According to DFT (r2SCAN), S on O's site next to a vacancy of Si in alpha-quartz SiO2 (P3221) (charge +2, atom: O with 3 Si at 1.77 to 1.82 Å, 1.8 Å from the defect) has a QTAIM atomic charge of O in the ground state of -1.65 e and a defect-induced change in the Bader charge on oxygen of -0.03 e.